{"compound": "amorphous InGaZnO₄ quenched at 270 K/ps", "system": "In atom (neighbours O at 2.13, 2.14, 2.15, 2.17, 2.23 and 2.51 Å; nearest metal Zn at 2.99 Å; 3.74 Å from the defect) at an O vacancy (charge +1; the missing O was bonded to 2 In, 1 Ga and 1 Zn; nearest metals Ga at 1.9 Å, Zn at 2.0 Å, In at 2.2 Å, In at 2.3 Å and Ga at 3.7 Å)", "method": "LAK on r2SCAN geometries", "remark": "a learned potential made the glass; it may ionize in a larger cell; this form is never the stable one in HSE06", "atomic s spin population ρ_s in the PAW sphere [electrons]": 0.006, "α minus β p-electron population in the atom's PAW sphere [electrons]": 0.001, "d component of the site-projected spin magnetisation (PAW sphere) [electrons]": 0.000}